Simulation summary

- orthorhombic InLaO3 (space group No. 62): r²SCAN+rVV10 density 7.19 g/cm³, energy above competing phases -39 meV/atom, cohesive energy 5.95 eV/atom
- Ca2PF (space group No. 62): r2SCAN density 2.61 g/cm³, cohesive energy 4.54 eV/atom